When Ta16Ca7TeO48 (space group I-42m, no. 121) (gap: HSE06, wavelength: 589, thickness: 500) is calculated with an independent-particle absorption spectrum (r2SCAN, shifted to HSE06's gap), the calculated optical absorption edge minus bandgap is 1.87 eV, the refractive index n (λ = 589 nm) is 2.27 and the birefringence (λ = 589 nm) is 0.081.
We ran r2SCAN+rVV10 on PtRbCs5Te2(310) (space group Pnma, no. 62) (remark: perhaps lowered by a distortion) and found that its surface formation energy is 0.3 J/m2.
When RuCoP2 (space group Pmn21, no. 31) is calculated with r2SCAN, the G-modulus is 107 GPa and the Young's modulus E is 275 GPa.
When Sn3Zn2CdN6(21-31) (space group P31m, no. 157) is calculated with r2SCAN+rVV10 (remark: may be polar), the surface formation energy is 1.5 J/m2.
We ran r2SCAN+U on NiMg2LiO4 (space group Cmce, no. 64) and found that its mean atomic volume is 9 Å3/atom.
We ran r2SCAN on Y18O18(CN2)6Te2Se (space group P-31m) and found that its mean atomic volume is 15 Å3/atom.
When MnY2Si4 (space group Amm2, no. 38) is calculated with r2SCAN, the mean atomic volume is 19 Å3/atom.
When the (012) surface of SrIrGa4 (space group Pmma) is calculated with r2SCAN, the work function is 3.8 eV.
We ran r2SCAN+rVV10 on PbBa2TeO6 (space group C2/m, no. 12) and found that its bulk modulus B is 114 GPa.
When Hf4N4PoTe (space group P2/c, no. 13) is calculated with HSEsol, the mean atomic volume is 18 Å3/atom.
We ran HSE06 on Ca3SnSe4 (space group Cmmm) and found that its E_form is -1.7 eV/atom.
When Nb3N(031) (space group Pnma, no. 62) is calculated with r2SCAN, the surface formation energy is 2.5 J/m2.
We ran r2SCAN on TlSbS2 (space group R-3, no. 148) and found that its E_form is -0.4 eV/atom.
When Mn2CsSe3 (space group Cmcm, no. 63) is calculated with r2SCAN+rVV10, the net spin moment is 0.0 Bohr magnetons per atom.
We ran r2SCAN+rVV10 on IrSiS(100) (space group P21/c, no. 14) and found that its surface formation energy is 1.1 J/m2.
We ran PBEsol on Al2Ru2La2B(001) (space group I4/mmm, no. 139) and found that its surface formation energy is 0.6 J/m2.
When the (110) surface of orthorhombic MgGeN2 (space group Pna21) is calculated with r2SCAN, the surface formation energy is 1.9 J/m2.
When V3Ca2TlO10 (space group P21/m, no. 11) is calculated with HSE06, the net spin moment is 0.0 Bohr magnetons per atom.
When Cd2Sb3I (space group C2/c) is calculated with an optimally tuned hybrid with spin-orbit coupling, the calculated VBM–CBM gap is 1.4 eV.
We ran r2SCAN on Zn12Mg17(100) (space group I-43m, no. 217) and found that its work function is 4.0 eV.
When AlBeCuSiPN5 (space group C2221, no. 20) is calculated with r2SCAN, the crystal density is 4.12 g/cc, the E_hull (compound itself excluded from the hull) is 85 meV/atom and the energy of cohesion is 5.30 eV/atom.
We ran r2SCAN on the (110) surface of LaBi10AuTa4O28 (space group P1) (remark: perhaps lowered by a distortion) and found that its surface formation energy is 0.7 J/m2.
When CdSnN2 (space group R-3m) is calculated with r2SCAN+rVV10, the crystal density is 7.27 g/cc and the energy of cohesion is 3.37 eV/atom.
When Al5BiSi2Te4 (space group C2/m, no. 12) (element: Te) is calculated with r2SCAN+D4, the energy to create one tellurium vacancy on a crystal facet is 2.51 eV.
When Ga2V2Ti4Ge4C3(001) (space group C2/c, no. 15) is calculated with PBEsol, the surface formation energy is 1.5 J/m2.
When HfSc2CoO6 (space group Ibca, no. 73) is calculated with r2SCAN+U, the crystal density is 5.94 g/cc and the E_hull (compound itself excluded from the hull) is 15 meV/atom.
When kagome Bi5Ti3Cs is calculated with r2SCAN+rVV10, the crystal density is 8.07 g/cc, the energy of cohesion is 3.53 eV/atom and the N(EF) is 0.514 per eV per atom.
We ran r2SCAN on Pt3Ta (space group P21/m, no. 11) and found that its bulk modulus B is 285 GPa.
We ran a learned potential, on a structure that the potential relaxed and DFT didn't on In2AgPdRh (space group Cmmm, no. 65) and found that its volume after relaxation with a machine-learning interatomic potential instead of DFT is 16.65 Å3/atom, its E_f (MLIP energy and geometry, not DFT-relaxed) is -0.403 eV/atom and its MLIP energy above competing phases (MLIP-relaxed structure, no DFT relaxation) is 67 meV/atom.
When InHg2CuSe4 (space group Cm, no. 8) is calculated with HSE06, the calculated minimum direct energy gap is 0.24 eV and the calculated electronic band gap Eg with SOC included is 0.19 eV.
We ran r2SCAN on Sc2Hf3Ir3Cu2Sn2Sb3 (space group P3m1) and found that its bulk modulus B is 128 GPa.
We ran r2SCAN on NbZr4Ge3(310) (space group I4/mcm, no. 140) and found that its surface formation energy is 2.0 J/m2.